First-principles data

formula  space group  theory  reflectance (450 nm) [%]  reflectance (550 nm) [%]  reflectance (633 nm) [%]  reflectance (650 nm) [%]
Ti<sub>2</sub>VAl  P4/mmm, No. 123  r2SCAN  57  55  54  54
Sr<sub>3</sub>Al<sub>2</sub>Si<sub>4</sub>  C2/m, No. 12  r2SCAN  48  47  47  47
Ru<sub>2</sub>ZnSn  Fm-3m, No. 225  r2SCAN  45  45  34  31
CaIrSn<sub>3</sub>  I4mm, No. 107  r2SCAN  52  54  55  55
La<sub>8</sub>RhIr<sub>3</sub>Au<sub>4</sub>  R-3m, No. 166  r2SCAN  40  48  62  63
GaSiTe<sub>4</sub>  I-4, No. 82  r2SCAN+rVV10  32  30  24  23
LiSrMgAu<sub>2</sub>  I-4m2, No. 119  r2SCAN  61  76  71  69
Sc2WC2  C2/c  r2SCAN  36  34  44  45
MgMn2Ni9  P4/mmm  r2SCAN  59  63  62  60
Ta<sub>4</sub>SiC<sub>2</sub>As  P-6m2, No. 187  r2SCAN  49  54  58  57
Ni<sub>7</sub>GeP<sub>2</sub>  I4/mmm, No. 139  r2SCAN  52  56  59  60
Ca<sub>2</sub>Ru<sub>2</sub>B<sub>2</sub>C  C2/m, No. 12  r2SCAN  43  40  36  37